DFT results

Task: estimate the r2SCAN+rVV10 result for InMe3 adsorbed on chlorinated rutile TiO2(110), with 2.6 terminal Cl and 2.6 bridging Cl per nm² (coverage 0.87 per nm², reacted: split into InCH3 (on Cl and O) and C2H6 (unbound), 2 In-C bonds opened and 1 C-C bond formed) (remark: not checked against measurements; depends on the slab's thickness; other products may be lower).
Answer: ΔE_ads, reactive, from the gas phase (exothermic < 0) -3.10 eV

Task: estimate the transition-state theory on rev-vdW-DF2//r2SCAN+rVV10 result for bis(ethylcyclopentadienyl)ruthenium adsorbed on Cu2O(100) with 5.6×10¹⁴ cm⁻² bridging OH (copper native oxide model) (1.43 nm² supercell) (remark: not checked against measurements).
Answer: Arrhenius activation energy of molecular desorption at 250 °C 0.77 eV, log10 k_des (k_des in s⁻¹) for desorption of the intact molecule at 150 °C 8.5, log10 k_des (k_des in s⁻¹) for desorption of the intact molecule at 250 °C 10.3, log10 k_des (k_des in s⁻¹) for desorption of the intact molecule at 350 °C 11.5 and log10 k_des (k_des in s⁻¹) for desorption of the intact molecule at 450 °C 12.3

Q: What does r2SCAN-D4//ωB97X-D3(BJ) give for cleavage of the SnI–O bond in gas-phase SnOI (remark: not checked against measurements)?
A: The D_0 is 3.56 eV.

Q: What does rev-vdW-DF2 give for Ni_5 on single-layer MoS2 (most stable configuration found, no reaction with the surface) (remark: the same calculation in r2SCAN+rVV10 missed its lab check; the program warned about an electronic state)?
A: The binding energy per atom relative to free atoms (positive = bound) is 3.54 eV.

Task: estimate the scalar-relativistic MP2 result for a free pair of neutral phosphorus and niobium atoms (most stable electronic state found within the spin-unrestricted approach) (remark: unlike r2SCAN's).
Answer: N↑ − N↓ at 1.6 Å separation 0.00, N↑ − N↓ at 1.8 Å separation 0.00 and N↑ − N↓ at 2 Å separation 0.00

Q: What does transition-state theory on rev-vdW-DF2 on r2SCAN+rVV10 geometries give for one NO molecule in H-containing amorphous SiOCN (11 at.% H, simulated as Si40O40N18C10H14) (remark: not checked against measurements; the glass is a bond-switching model; the search can miss sites where the gas takes an electron or reacts; uncertain by an order of magnitude or more; a real film may be far more permeable; in some cells the top is approximate, as no saddle converged, or the gas only turns or shifts at the saddle)?
A: The log10 P (P in mol m⁻¹ s⁻¹ Pa⁻¹, dilute gas, 200 °C, median of 5 cells) is -21.5 and the log10 P (P in mol m⁻¹ s⁻¹ Pa⁻¹, dilute gas, 400 °C, median of 5 cells) is -19.6.

Q: What does ωB97M-V//ωB97X-D3(BJ) give for the gas-phase dissociation ClNO2 → ClNO + O (remark: not checked against measurements)?
A: The D_0 is 3.02 eV.

Q: What does HSE06 on r2SCAN geometries give for an O atom (bonded to 1 In and 2 Ga; 3.32 Å from the defect) at interstitial H (charge -1; as a hydroxyl; nearest metals Ga at 2.5 Å, In at 2.6 Å, Ga at 2.7 Å, Ga at 3.0 Å and Ga at 3.1 Å) in amorphous In-Ga-O with In:Ga = 1:5 (remark: such values missed their lab check; a learned potential made the glass; metals trap two of the electrons, and in HSE06 such forms are almost never as stable as charge +1)?
A: The electric quadrupole coupling constant C_Q of the O-17 nucleus is 4.61 MHz.

Task: estimate the r2SCAN+rVV10 result for a bilayer of α-In2Se3 (fourfold side down) on α-In2Se3 (fourfold side up) in AcBbA BcCaB stacking (under a vertical pressure of 0.5 GPa, sites lettered from the bottom, anions in capitals) (remark: not checked against measurements; a layer's own planes slip at some shifts, so it may keep its form only by symmetry).
Answer: valence band edge relative to the vacuum level above the top surface (at 0.30 of the distance from Γ to M) -6.714 eV, VBM weight on layer 1 from the bottom 24 %, VBM weight on layer 2 from the bottom 76 %, zone-center conduction-band minimum (CBM) measured from the upper-surface vacuum level -5.783 eV, contribution of layer 1 from the bottom to the conduction band minimum 48 % and contribution of layer 2 from the bottom to the conduction band minimum 52 %

Task: estimate the B3LYP-D4/C-PCM result for the second transition state in the aqueous cleavage of the Si-O bond of SiH(OSiH3)2-OSiH3 (a cluster model of hydrogen silsesquioxane) by OH⁻ (3 further explicit waters, etchant at 1 mol/L, associative path; at this point: Si-O breaks).
Answer: length of the Si–O bond to the leaving group 2.439 angstrom and magnitude of the unstable-mode frequency 113 cm⁻¹

Q: What does DFT-PBEsol give for anatase TiO2 co-doped with 1 Al substituting for Ti and 1 interstitial H per 8 formula units (relaxed to zero stress, lowest-energy configuration sampled, SG P1, axes as in ideal anatase, a ≤ b) (remark: not checked against measurements; includes local shifts around the defects)?
A: The average a-axis polar displacement of titanium atoms is 0.020 angstrom, the polar displacement parallel to b averaged over titanium sites is 0.016 angstrom, the c component of the average Ti polar displacement is 0.034 angstrom and the ionic polarization P_ion (nominal charges) is 5.0 μC/cm².

Q: What does r2SCAN+rVV10//rev-vdW-DF2 give for the reaction Ru(CH2CHCH2)2* → Ru(CH2CHCH2)* + CH2CHCH2* on Ru(0001) (remark: this method puts whole depositions too far uphill)?
A: The reaction energy with each species adsorbed separately is -0.08 eV.